First-principles data

Sc<sub>3</sub>AgO(111) (#221) was studied in r²SCAN, where its specific surface energy equals 1.6 J m⁻².
Within r2SCAN+rVV10, the (110) surface of Ta3Sb (Pm-3n) is found to have a specific surface energy of 2.4 J m⁻².
Within r2SCAN+rVV10, ThCu<sub>2</sub>As<sub>2</sub>(0001) (#164) is found to have a specific surface energy of 0.7 J m⁻².
Within r²SCAN, YPtP(10-11) (#187) is found to have a specific surface energy of 1.2 J m⁻².